Computed values

DFT-LDA run on Ga₂Se₂Te [R3̄m, no. 166] finished: density of states within about 0.2 eV of the Fermi energy = 0.304 states/eV per atom, Hill-averaged shear modulus GH = 19.97 GPa, VRH Young's modulus = 52.83 GPa, elastic stiffness c11 = 116.5 GPa, elastic stiffness c12 = 46.93 GPa, elastic stiffness c13 = 35.85 GPa
DFT-LDA run on Ca₂BaAs₂ [P3̄m1, no. 164] finished: computed bandgap energy = 1.3 eV
PET-MAD-S 1.6 (machine-learned potential) run on Zr₃HfS₈ [I4̄2m, no. 121], P = 0.5 GPa finished: average volume per atom = 21 Å3/atom
DFT (PBE) run on SnC (tin carbide) [P6₃mc, no. 186] finished: Hill-averaged shear modulus GH = 85.52 GPa, VRH Young's modulus = 208.3 GPa, elastic stiffness c11 = 246.6 GPa, elastic stiffness c12 = 75.08 GPa, elastic stiffness c13 = 47.01 GPa